Simulation summary

Si dangling bond bonded to two Si atoms and one O atom near the SiO2/strained Si0.75Ge0.25(001) interface, Si0.75Ge0.25 at the in-plane lattice constant of Si, 0.7 Å into the Si0.75Ge0.25 from interface 2, total charge 0, reaction: Si• + H2O → Si-OH + H
functional: HISS
remark: one path at one site in one model; the released atom ends up bonded, not free; an end point may not be fully relaxed; more than one step, with one saddle converged; not checked against measurements
transition-state energy relative to the isolated neutral dangling bond and gas-phase H2O: 1.22 eV

interfacial Ge dangling bond (O₂Ge back-bonds) at the Ge(001)/GeO2 interface, structural model 2, 1.1 Å into the amorphous GeO2 from interface 1, total charge 0, reaction: Ge• + H2O → Ge-OH + H
functional: r²SCAN+rVV10
remark: one path at one site in one model; the released atom ends up bonded, not free; an end point may not be fully relaxed; more than one step, with one saddle converged; not checked against measurements
transition-state energy relative to the isolated neutral dangling bond and gas-phase H2O: 1.03 eV

Si4O5N2 on Si(001), Si dangling bond (backed by three Si, a model of the Pb1 centre) near the interface, 1.0 Å into the Si from interface 2, total charge 0, reaction: Si• + H2O → Si-OH + H
functional: r²SCAN+rVV10
remark: one path at one site in one model; the bonds that change differ from those named; the released atom ends up bonded, not free; not checked against measurements
transition-state energy relative to the isolated neutral dangling bond and gas-phase H2O: 0.86 eV
energy of the final state with respect to the neutral dangling bond plus free H2O: 0.36 eV

unsaturated bond on a Si atom bonded to three other Si atoms, close to the interface of Al2O3 on Si(001), 0.9 Å into the Si from interface 1, the upper (001) face of Si against Al2O3, total charge 0, reaction: Si• + H2O → Si-OH + H
functional: RPBE
remark: one path at one site in one model; the bonds that change differ from those named; the released atom ends up bonded, not free; not checked against measurements
transition-state energy relative to the isolated neutral dangling bond and gas-phase H2O: 0.91 eV
energy of the final state with respect to the neutral dangling bond plus free H2O: -0.68 eV

Si dangling bond (backed by two O and one Ge) near the interface of SiO2 on Ge(001), 1.1 Å into the amorphous SiO2 from interface 2, total charge 0, reaction: Si• + H2O → Si-OH + H
functional: HISS
remark: one path at one site in one model; the bonds that change differ from those named; the released atom ends up bonded, not free; an end point may not be fully relaxed; more than one step, with one saddle converged; not checked against measurements
transition-state energy relative to the isolated neutral dangling bond and gas-phase H2O: 0.37 eV

a Si dangling bond (backed by two O and one Si) near the interface of SiO2 on Si(001) (model 2), 0.9 Å into the amorphous SiO2 from interface 1, total charge 0, reaction: Si• + H2O → Si-OH + H
functional: LC-ωPBE
remark: one path at one site in one model; the bonds that change differ from those named; not checked against measurements
transition-state energy relative to the isolated neutral dangling bond and gas-phase H2O: 0.78 eV
energy of the final state with respect to the neutral dangling bond plus free H2O: -0.22 eV

a Si dangling bond (backed by two Si and one O) near the interface of HfSiO4 on Si(001), 0.6 Å into the Si from interface 2, the lower (001) face of Si against HfSiO4, total charge 0, reaction: Si• + H2O → Si-OH + H
functional: HSE06
remark: one path at one site in one model; the bonds that change differ from those named; the released atom ends up bonded, not free; not checked against measurements
transition-state energy relative to the isolated neutral dangling bond and gas-phase H2O: 0.44 eV

gallium dangling bond back-bonded to three nitrogen atoms near the interface of SiO2 on polar GaN faces, 0.7 Å into the GaN from interface 1, the Ga face, (0001), of GaN against SiO2, total charge 0, reaction: Ga• + H2O → Ga-OH + H
functional: HISS
remark: one path at one site in one model; the dangling bond's spin starts on another atom; the released atom ends up bonded, not free; more than one step, with one saddle converged; not checked against measurements
transition-state energy relative to the isolated neutral dangling bond and gas-phase H2O: 0.57 eV

a Si dangling bond (backed by two C and one N) near the interface of nitrided SiO2 on 4H-SiC(11-20), 0.6 Å into the 4H-SiC from interface 2, total charge 0, reaction: Si• + H2O → Si-OH + H
functional: HSE06
remark: one path at one site in one model; the bonds that change differ from those named; an end point may not be fully relaxed; not checked against measurements
transition-state energy relative to the isolated neutral dangling bond and gas-phase H2O: 0.89 eV
energy of the final state with respect to the neutral dangling bond plus free H2O: 0.18 eV

a Si dangling bond (backed by two Si and one O) near the interface of HfO2 on Si(001), 0.4 Å into the Si from interface 1, the upper (001) face of Si against HfO2, total charge 0, reaction: Si• + H2O → Si-OH + H
functional: HSE06
remark: one path at one site in one model; the released atom ends up bonded, not free; an end point may not be fully relaxed; more than one step, with one saddle converged; not checked against measurements
transition-state energy relative to the isolated neutral dangling bond and gas-phase H2O: 0.47 eV

dangling bond of N3≡Ga• type near the Al0.25Ga0.75N(0001)/Al2O3 interface, 0.9 Å into the Al0.25Ga0.75N from interface 1, the Ga face, (0001), of Al0.25Ga0.75N against Al2O3, total charge 0, reaction: Ga• + H2O → Ga-OH + H
functional: RPBE
remark: one path at one site in one model; the released atom ends up bonded, not free; not checked against measurements
transition-state energy relative to the isolated neutral dangling bond and gas-phase H2O: 2.30 eV
energy of the final state with respect to the neutral dangling bond plus free H2O: 1.93 eV

a Ga dangling bond (backed by three N) near the interface of SiO2 on the polar faces of Al0.25Ga0.75N, 0.6 Å into the Al0.25Ga0.75N from interface 1, the metal face, (0001), of Al0.25Ga0.75N against SiO2, total charge 0, reaction: Ga• + H2O → Ga-OH + H
functional: r2SCAN
remark: one path at one site in one model; the released atom ends up bonded, not free; may include a change elsewhere in the stack; not checked against measurements
transition-state energy relative to the isolated neutral dangling bond and gas-phase H2O: 0.09 eV

threefold-coordinated Ga with a dangling bond, bonded to two As and one O, near the interface of Al2O3 on the Ga-terminated GaAs(001) surface, 0.5 Å into the GaAs from interface 2, the lower cation-terminated (001) face of GaAs against Al2O3, total charge 0, reaction: Ga• + H2O → Ga-OH + H
functional: RPBE
remark: one path at one site in one model; the released atom ends up bonded, not free; not checked against measurements
transition-state energy relative to the isolated neutral dangling bond and gas-phase H2O: 1.26 eV

an As dangling bond (backed by one Al, one Ga and one In) near the interface of Al2O3 on As-terminated In0.5Ga0.5As(001), 1.1 Å into the In0.5Ga0.5As from interface 1, the upper As-terminated (001) face of In0.5Ga0.5As against Al2O3, total charge 0, reaction: among the atoms of As• + H2O, a step that breaks O-H and forms As-H
functional: RPBE
remark: one path at one site in one model; a more direct path may be much lower; may include a change elsewhere in the stack; not checked against measurements
transition-state energy relative to the isolated neutral dangling bond and gas-phase H2O: 0.62 eV